Calculated properties

According to optPBE-vdW, CrCu2Ti6V6 (Fmmm) (remark: doubtful: it includes the strain energy of another functional's geometry) has an E_mix (ref. Ti2V2Cu and Ti2V2Cr, both I4/mmm) of 2.341 meV/atom. According to GGA-PBEsol, Cr2CuTi6V6 (Fmmm) (remark: doubtful: the cell and its end members may not have kept one structure) has an E_mix (ref. Ti2V2Cu and Ti2V2Cr, both I4/mmm) of 6.046 meV/atom.